{"formula": "bare cubic TaN(100), distorted", "case": "surface Ta atom (bonded to 5 N, and to C of the adsorbate; 0.6 Å below the adsorbate-free surface's top heavy atom; one of 2 alike) beside intact adsorbed acetylacetone (enol), coverage 0.65 per nm²", "xc": "PBEsol ΔSCF on r²SCAN+rVV10 geometries", "remark": "its lab check passed, but had no case like this; the thin slab distorts; the surface is metastable, as it has a lower form; the slab is probably too thin, so it may be 0.4 eV off; at best metastable, as a reacted form is lower", "Ta 4f7/2 chemical shift referenced to the substrate's own Ta 4f7/2 line [eV]": -0.29}